Computed values

Crystal; Case; Functional; Remark; C-H distance in the transition state (breaking bond) [Å]; Magnitude of the transition state's imaginary frequency (rigid slab) [cm-1]; Net Bader charge on the adsorbate in the transition state [e]; Zero-point correction to the forward barrier [eV]
reaction Ru(dmpd)2* → Ru(CH3C(CH2)CHC(CH2)CH2)(dmpd)* + H* on Ru(10-15) precovered with 5.9 O per nm²; 1.69 nm² cell, dmpd: 2,4-dimethylpentadienyl; rev-vdW-DF2; "the layer rearranges into a higher form than its reference, and a lower one may exist; the search may have missed a lower arrangement of the layer"; 1.41; 630; -0.21; -0.12
reaction Ni(CH₂CHCH₂)₂* → Ni(CH₂CHCH₂)(CH₂CHCH)* + H* on Ni/Si-terminated NiSi(111) precovered with 2.6 H per nm²; 1.16 nm² surface supercell; rev-vdW-DF2; the layer rearranges into a higher form than its reference, and a lower one may exist; 1.44; 1220; -1.88; -0.19
decomposition of surface-bound CHCHCCH(O)CH₂CH₂CCH to surface-bound CHCHCCH(O)CH₂CH₂CC and hydrogen adatom on Rh(100); -; rev-vdW-DF2; -; 1.52; 801; -1.13; -0.15
C₂H₅* → C₂H₄* + H* on θ-CuAl₂(101) (Al/Cu-terminated); -; rev-vdW-DF2; -; 1.70; 677; -0.75; -0.15